| formula | space group | theory | remark | result |
|---|---|---|---|---|
| TiIr2Al8 | Immm | r2SCAN meta-GGA | - | electronic density of states at the Fermi level N(EF) 0.26 per eV per atom |
| La2YSi2 | P4/mbm | r2SCAN meta-GGA | metallic, and in good metals electrons carry most of the heat | Pugh's ratio B/G 1.49; compressional wave velocity 4.96 km/s; sound velocity vT (shear mode) 2.96 km/s; Debye velocity 3.27 km/s; Debye temperature 325 K; minimum lattice thermal conductivity 0.67 W/m·K |
| C8H8Br2N2OSTe | P-1 | r2SCAN+rVV10 shifted to the HSE06 gap | - | refractive index n at 4° from [100] (λ = 589 nm) 1.80; RI at 589 nm (13° from the c axis) 2.41; refractive index at 589 nm nearly normal to the ac plane 2.85 |
| Au3Sn4As | Cmmm | r2SCAN meta-GGA | - | L* value 93; CIE a* 0.00; yellowness (b*) 0.00; chroma in the CIE L*a*b* colour space 0.00 |